Simulation summary

## rock-salt ZnO (Fm-3m)
r²SCAN+U results
formation energy from the elements: -1.6 eV atom⁻¹
lab value: ZnO (zincite, P63mc): formation enthalpy = -348.3 kJ/mol, or -1.805 eV/atom (298 K)

## La2Fe3Sn5 (Pmmm, #47)
PET-OMat, harmonic, on a structure that the potential relaxed and DFT didn't results
MLIP-predicted lowest ω_opt(Γ) (< 0 if imaginary): 30 cm-1
highest zone-centre mode wavenumber from an ML force field neglecting LO/TO splitting: 256 cm-1
lowest phonon frequency at cell-doubling wavevectors from a machine-learning potential (negative if imaginary): -54 cm-1
imaginary soft-mode frequency from an ML potential (most negative value, 0 if none): -54 cm-1
maximum phonon frequency (machine-learning potential): 275 cm-1

## germanium (I-42d, #122), (110) facet
r2SCAN results
valence band maximum below the vacuum level: 4.6 eV
lab value: Ge (phase not stated): ionisation energy = 4.8 eV (photothreshold)

## Mn6WO12 (R-3)
r2SCAN results
net magnetization: 0.0 μB/atom

## Cu4AlP2 (Pmm2, #25)
r²SCAN+rVV10 results
volumetric mass density: 6.17 g/cc
formation energy with respect to competing phases: 296 meV per atom
cohesive energy per atom: 3.87 eV atom⁻¹
DOS(E_F): 0.34 per eV per atom

## Cs26B2P6Te7 (P-3, #147)
diffusion Monte Carlo on cohesion (with LDA's fixed nodes) results
DMC atomization energy per atom: 2.40 eV atom⁻¹

## CoMnCr2Te6 (P-31m, #162)
r2SCAN results
magnetic anisotropy field μ₀H_K calculated self-consistently with r²SCAN: 3.6 T
hardness parameter κ from self-consistent r2SCAN calculations: 1.94
upper bound on the magnetic energy product calculated self-consistently with r²SCAN: 45 kJ/m³
magnetization μ_0M (r2SCAN): 0.47 T

## Ba2VO4 (P21/c, #14)
r²SCAN+U results
energy by which the lowest altermagnetic ordering is favored over its best non-AM competitor: -1.3 meV per magnetic atom